{"compound": "wurtzite GaN", "space_group": "P63mc", "system": "Ag on Ga's site, charge +1, spin 3/2, about C3v symmetry, nucleus: Ga with 4 N at 1.93 to 1.95 Å, 3.24 Å from the atom with the most spin, mean of 6 alike", "method": "DD-PBE0 on HSE06 geometries", "remark": "the isotropic part lacks core polarization", "isotropic ⁶⁹Ga hyperfine coupling a [MHz]": -23.2, "axial ⁶⁹Ga hyperfine coupling b (A∥ = a + 2b) [MHz]": 0.69}